First-principles data

A neutral Ru vacancy in Ta3Ru2Al [P4/mmm] (24-atom cell) was studied in DFT-r2SCAN, where its DOS near E$_{F}$ (about ±0.4 eV) equals 0.670 states/eV per atom.

Within DFT-r2SCAN, a PtPd$_{6}$Au$_{2}$(0 0 1) slab [C2/m] (15.8 Å film) is found to have a WF of 5.15 eV.

Within PET-OMAD-S (machine-learned potential), the point defect $\mathrm{Cu_{Ag}}$ in 2H-AgAlO$_{2}$ (1 in 8) is found to have a ΔE$_{sub}$ of -0.20 eV.

The point defect $\mathrm{Li_{i}}^{0}$ in CdZn$_{2}$SeTe$_{2}$ [C222] (24-atom cell) was studied in DFT-HSE06, where its calculated largest eigenvalue gap in the neighborhood of the Fermi level equals 0.756 eV and its calculated E$_{LUMO}$ − E$_{HOMO}$ equals 0.000 eV.